DFT results

Within B2GP-PLYP-D3(BJ)//ωB97X-D3(BJ), the gas-phase dissociative electron attachment e⁻ + Nb(NtBu)F3 → NbF3⁻ + NtBu (remark: not checked against measurements; a ground state's spin is unsure) is found to have a thermodynamic threshold (T = 0 K) of 4.96 eV.
Within ωB97M-V//ωB97X-D3(BJ), the reaction TaCl3(OH)(g) + e⁻ → TaCl3⁺(g) + OH(g) + 2e⁻ (remark: not checked against measurements) is found to have a thermodynamic threshold (T = 0 K) of 12.50 eV.
Within r²SCAN-D4//ωB97X-D3(BJ), electron-impact cracking of PBr3 gas to PBr2⁺ + Br + 2e⁻ (remark: not checked against measurements) is found to have a thermodynamic threshold (T = 0 K) of 11.04 eV.
the gas-phase dissociative ionization e⁻ + BCl(OEt) → B(OEt) + Cl⁺ + 2 e⁻ was studied in ωB97M-V//ωB97X-D3(BJ) (remark: not checked against measurements), where its thermodynamic threshold (T = 0 K) equals 16.03 eV.
electron-impact cracking of CHF3 gas to CHF2⁺ + F + 2e⁻ was studied in ωB97M-V//ωB97X-D3(BJ), where its thermodynamic threshold (T = 0 K) equals 14.04 eV.
Within CCSD(T)//ωB97X-D3(BJ), the electron-induced ion-pair dissociation of gaseous C3F6 into CF3⁺ and C2F3⁻ (parent molecule: hexafluoropropene) (remark: not checked against measurements) is found to have a thermodynamic threshold (T = 0 K) of 11.37 eV.
Within CCSD(T)//ωB97X-D3(BJ), electron-impact ion-pair formation from gas-phase CoClBr2 giving CoBr2⁺ and Cl⁻ (remark: not checked against measurements; some of this molecule's thresholds have a large triples correction; a ground state's spin is unsure) is found to have a thermodynamic threshold (T = 0 K) of 8.55 eV.
the gas-phase DEA reaction B(O)H + e⁻ → BH⁻ + O was studied in r²SCAN-D4//ωB97X-D3(BJ) (remark: not checked against measurements), where its thermodynamic threshold (T = 0 K) equals 9.32 eV.